Computed values

formula & space group & system & functional & remark & result \\
\hline
a free-standing (001) film of 6 cation layers cut from monoclinic (P21/c) Hf0.5Zr0.5O2 & - & Hf and Zr in alternate planes, with 3 H2O taken up on each face per 27 Å² cell & r²SCAN+rVV10 & this method missed its lab check & surface energy γ (mean of both faces, relative to the crystal and free H2O at 0 K) -0.51 J m⁻²; energy of adsorption on the initially bare film, per H2O (negative when energetically favoured) -1.349 eV \\
the reactant complex of the gas-phase oxidative addition Rh(acac)(CO) + N2H4 → Rh(acac)(NH2)2(CO) & - & singlet; acac: acetylacetonate & r²SCAN-D4//ωB97X-D3(BJ) & not checked against measurements & enthalpy at 298 K with respect to the infinitely separated reactants -180.4 kJ mol⁻¹ \\
gallium(III) nitride & No. 186 & interstitial H at the threading screw (c-type) dislocation, Burgers vector [0001], line along [0001], lowest core structure found, one defect per 10.4 Å of line & r²SCAN & not checked against measurements & +1/-1 charge-state transition energy at the dislocation core, referenced to the bulk valence band edge 1.56 eV; (+1/-1) transition level above the bulk valence band maximum for the defect in bulk material 2.22 eV \\
amorphous Si3N4 with surface densities of 4.3 NH2 and 4.3 NH per nm² & - & reaction nPrCOOH → C4H7O2* + H* (by O-H scission, opening one of the surface's Si-N bonds; nPrCOOH = butanoic acid), 1.16 nm² cell & r²SCAN+rVV10 & this method missed its lab check on barriers; its edge-sharing tetrahedra may be unusually reactive; one patch of a glass that a learned potential made; the slab has a lower form & Ea from the adsorbed state 0.39 eV; ETS relative to the separated reactants -0.74 eV \\